DFT results

Formula; System; Theory; Remark; Result
H–Si(100)(2×1) with one Si–H bond per dimer atom; Mo atom (bonded to O and 4 Cl) of intact adsorbed MoOCl4, at a coverage of 0.85/nm²; PBEsol ΔSCF on r2SCAN+rVV10 geometries; "not checked against measurements; partly dissociated, with a bond stretched by over 18%; at best metastable, as a reacted form is lower; a bond of the surface opens; less sure, as electrons probably drifted into a level that the hole pulls down; about the mean of a spin-split line; less sure for a transition metal in a compound"; Mo 3d5/2 XPS chemical shift with respect to Mo bound to O and 4 Cl in gas-phase MoOCl4 -4.83 eV
amorphous HfO2 with 6.7 OH groups/nm²; Mo atom (bonded to 4 N, and to 2 O of the surface) of intact adsorbed Mo(NMe2)4, at a coverage of 0.84/nm²; r2SCAN ΔSCF on r2SCAN+rVV10 geometries; "not checked against measurements; one small patch, and a learned potential made the glass; a lower magnetic state wasn't used; at best metastable, as a reacted form is lower; less sure for a transition metal in a compound"; "core-level Mo 3d5/2 binding-energy shift (relative to Mo bonded to 4 N in gaseous Mo(NMe2)4) -0.01 eV; initial-state part of the Mo 3d5/2 shift (relative to Mo bonded to 4 N in gaseous Mo(NMe2)4) 1.03 eV; final-state (screening) part of the Mo 3d5/2 shift (relative to Mo bonded to 4 N in gaseous Mo(NMe2)4) -1.04 eV"